First-principles data

We ran DFT-HSE06 on monoclinic Ta₄Ru (C2/m, no. 12) and found that its D(E) averaged from about 0.4 eV below to about 0.4 eV above E_F is 0.531 states/eV per atom.

When a Ti(V) center (site 1 of 2) in hexagonal V₃Mo₅N₈ (P6̄m2, no. 187) (16.7% Ti-doped) is calculated with v2-sregTM (remark: doubtful: the cells may be in different spin or electronic states, so their differences needn't come from the stated change), the D(E) averaged from about 0.4 eV below to about 0.4 eV above E_F is 0.447 states/eV per atom.

When Cl substituting for O (site 11 of 12) in Fe9Al15O32 (C2/m) (1 in 32) is calculated with DFT-PBEsol (remark: not the ground state), the D(E) averaged from about 0.4 eV below to about 0.4 eV above E_F is 0.385 states/eV per atom, the spin polarisation near the Fermi level is -96.55 %, the M_tot per cell is 36 Bohr magnetons and the largest on-site spin moment is 3.578 Bohr magnetons.

We ran TM on L12 Ni₃Sn and found that its D(E) averaged from about 0.4 eV below to about 0.4 eV above E_F is 0.813 states/eV per atom.

When tetragonal Ti₄BTe₂ (I4/m, no. 87) is calculated with r2SCAN+SOC, the D(E) averaged from about 0.4 eV below to about 0.4 eV above E_F is 0.807 states/eV per atom.

When a neutral V(Ca) center in hexagonal CaNi₅ (P6/mmm, no. 191) (36-atom host supercell) is calculated with DFT-PBEsol, the D(E) averaged from about 0.4 eV below to about 0.4 eV above E_F is 1.443 states/eV per atom, the spin polarisation near the Fermi level is -45.94 %, the M_tot per cell is 14.56 Bohr magnetons and the largest on-site spin moment is 0.613 Bohr magnetons.

When a Hf(Zr) center (site 3 of 3) in trigonal ZrNbCN (P3m1, no. 156) (site fraction 1/12) is calculated with DFT-HSE06, the D(E) averaged from about 0.4 eV below to about 0.4 eV above E_F is 0.191 states/eV per atom.

We ran r2SCAN+rVV10+SOC on a Na(Ca) center in hexagonal Ba₃Sr₃Ca (P6₃/m, no. 176) (16.7% Na-doped) and found that its D(E) averaged from about 0.4 eV below to about 0.4 eV above E_F is 1.448 states/eV per atom.

When Ir5Pt3Ni2 (Cm) is calculated with DFT-r2SCAN, the D(E) averaged from about 0.4 eV below to about 0.4 eV above E_F is 1.062 states/eV per atom, the spin polarisation near the Fermi level is -9.53 % and the largest on-site spin moment is 0.892 Bohr magnetons.

We ran LAK on orthorhombic Zr₅Al₂Sb (Fmmm, no. 69) and found that its D(E) averaged from about 0.4 eV below to about 0.4 eV above E_F is 1.005 states/eV per atom.

When tetragonal CaYRh₄Ge₄ (P4/mmm, no. 123) is calculated with DFT-r2SCAN, the D(E) averaged from about 0.4 eV below to about 0.4 eV above E_F is 0.407 states/eV per atom.

When a Mo(Ru) center in marcasite-type ruthenium dinitride (site fraction 1/8) is calculated with r2SCAN+SOC, the D(E) averaged from about 0.4 eV below to about 0.4 eV above E_F is 0.359 states/eV per atom.